DFT results

1. CoFBr in P21/m: r²SCAN+rVV10 min. optical phonon freq. at Γ (imag. as negative) 71.37 cm^-1
2. tetragonal SnGaTi₂ in I-4m2: PBEsol min. optical phonon freq. at Γ (imag. as negative) 131.8 cm^-1, phonon contribution to the basal-plane electrical resistivity at 300 K 31.25 μΩ cm, phonon contribution to the c-axis resistivity at 300 K 28.34 μΩ cm, EPC constant λ 0.316, electron mean free path at 300 K 5.077 nm